Mg₄CdZnO₆ in No. 164 (-2.4% strain applied along the [0001] axis) was studied in mBJ, where its calculated direct gap Eg,dir equals 3.877 eV.
Within DFT (LDA), La₃RuZn₂ in No. 123 ((001) plane strained biaxially by -2.4%, remaining dimensions unchanged) is found to have a density of electronic states g(E) within roughly 0.2 eV on either side of the Fermi level of 1.060 states/eV per atom.
TiO2(B) in C2/m (+2.25% shear strain between [001] and [010]) was studied in DFT (PBEsol), where its low-frequency dielectric constant equals 31.8. When unstrained TiO2 (phase not stated) is measured, the static permittivity is 100 (typical value).
Within DFT (r2SCAN), KInO₂ in No. 164 (remark: doubtful) is found to have a harmonic mean of the directional hole effective masses of 1.568 mₑ.
Within PET-OMAD-S (machine-learned potential), Sc₅YN₆ in No. 10 is found to have a volume per atom of 11.7 Å³ per atom.
Within evGW0@r2SCAN, CsHO in No. 36 is found to have a calculated direct gap Eg,dir of 6.505 eV.
Within hybrid DFT (HSE06), CuAu2Zn in I-4m2 is found to have a volume per atom of 15.4 Å³ per atom.
KNaCdSnS₄ in No. 82 was studied in MS0, where its harmonic mean of the directional hole effective masses equals 1.085 mₑ.